Calculated properties

an isolated pair of neutral O and Rh atoms, lowest electronic state found, spin-unrestricted by scalar-relativistic Hartree-Fock (remark: unlike r2SCAN's) => net unpaired electron count at an internuclear distance of 0.6 Å 3, net unpaired electron count at an internuclear distance of 0.7 Å 3, net unpaired electron count at an internuclear distance of 0.8 Å 3, net unpaired electron count at an internuclear distance of 0.9 Å 3, net unpaired electron count at an internuclear distance of 1 Å 3
the reaction TiCl4* + Si* → TiCl3* + SiCl* on Si-terminated C49-TiSi2(021) (axes a < c < b) by optB88-vdW//rev-vdW-DF2 (remark: this method puts whole depositions too far uphill; the surface itself rearranges) => reaction energy at infinite separation of the adsorbed species -1.06 eV
bare (100) facet of NiO, top Ni atom (originally bonded to 5 O) carrying 2 hfac (the surface has 2 H on its O atoms), 1.38 nm² surface cell by r²SCAN+rVV10 (remark: crowded by its periodic images) => Bader charge on Ni 1.30 e, summed ligand Bader charge -1.65 e, distance the Ni atom is displaced outwards 2.04 angstrom, shortest surface bond of the Ni atom 1.96 angstrom, number of surface atoms still bonded to the Ni atom 1
amorphous Al2O3 with 7.2 OH per nm², reaction [C4H10O3P]* + Mo(PhEt)2 → [C4H10O3P]Mo(PhEt)* + PhEt (Mo(PhEt)2 = bis(ethylbenzene)molybdenum) at a full inhibitor layer of butylphosphonic acid (bound by BuPO3H2 + OH* → PC4H10O3* + H2O; 5.4 per nm²), less one molecule per cell,, 1.11 nm² cell by rev-vdW-DF2//r²SCAN+rVV10 (remark: not checked against measurements; one patch of a glass that a learned potential made; the reference layer relaxed to a lower form; the separated products may be too high; the slab has a lower form) => energy of the separated products relative to the separated reactants 2.25 eV
antiparallel SnSe<sub>2</sub> bilayer at the midpoint of the sliding path from AbC AcB to AbC BaC, stacking listed bottom to top, anions in uppercase by LDA (remark: not checked against measurements) => E<sub>tot</sub> − E<sub>tot</sub>(AbC AcB stacking) 31.92 meV per unit cell, interlayer spacing d (between the facing atomic planes) 2.893 angstrom
Ru (ruthenium) (No. 194), (40-41) face, non-reconstructed, misoriented from (10-10), terraces capped by a narrowly spaced plane pair, energetically preferred edge termination at the PBEsol level, its lowest-coordination site being Ru with 8 nearest neighbors by r²SCAN+rVV10 on rescaled PBEsol geometries (remark: not checked against measurements; run without spin, though a magnetic state lies lower) => WF 4.9 eV [expt.: Ru (hcp, P63/mmc): work function 4.52 eV (photoelectric)]
amorphous HfO2 between Pt(111) electrodes, O atom (bonded to 3 Hf at 2.04 to 2.16 Å; 4.8 Å into the amorphous HfO2 from the electrode's outer plane) in a stack by PBEsol ΔSCF on r²SCAN geometries (remark: atoms' shifts narrowly missed their lab check; one small model of the interface; the stack has a lower, rebuilt form; the oxide's binding energies are probably too high) => O 1s core-level binding energy referenced to E<sub>F</sub> and calibrated against one experimental peak 530.08 eV
gaseous RhMeCl2, name: dichloro(methyl)rhodium by PBE0-D3(BJ)//ωB97X-D3(BJ) (remark: not checked against measurements; a ground state's spin is unsure) => first vertical ionization energy 9.47 eV, adiabatic ionization energy 9.40 eV, EA_v 3.00 eV, AEA 3.15 eV
otherwise H-covered 4H-SiC(000-1) with bilayer steps, reaction CH3* → CH2* + H* (decomposition of an adsorbed fragment; the group's H moves to a surface Si atom that is two bonds from its site) at two neighbouring atoms of a step's edge (Si-CH3 and bare Si), 2.62 nm² cell by r²SCAN+rVV10 => formed H-Si bond length in the final state (FS) 1.50 angstrom
β-Si<sub>3</sub>N<sub>4</sub>(0001) (6.0 NH<sub>2</sub>/nm², 6.0 NH/nm²), C atom (in C13H17HfO; bonded to 3 C and Hf; one of 2 alike) of the adsorbed product of the step N-H* + Hf(MeCp)2Me(OMe) → N-Hf(MeCp)2(OMe)* + CH4, 0.67 nm⁻² coverage by HSE06 ΔSCF on r²SCAN+rVV10 geometries (remark: not checked against measurements; the product may have lower forms) => core-level C 1s binding-energy shift (relative to C bonded to 3 C and Hf in gaseous Hf(MeCp)2Me(OMe)) -0.90 eV
the reaction AlCpI2* → AlCpI* + I* on Al/Sc-terminated Al3Sc(111) by rev-vdW-DF2 (remark: this method missed its lab check) => forward activation barrier from the adsorbed reactant 0.08 eV, energy of the activated complex relative to the reactant in the gas phase -2.37 eV
Co(CH<sub>2</sub>CCH<sub>2</sub>)(CO) on Co(0001) by RPBE//rev-vdW-DF2 (remark: the same calculation in rev-vdW-DF2 missed its lab check) => formation energy relative to Co(s), CH<sub>4</sub>(g), H<sub>2</sub>O(g) and H<sub>2</sub>(g) 6.31 eV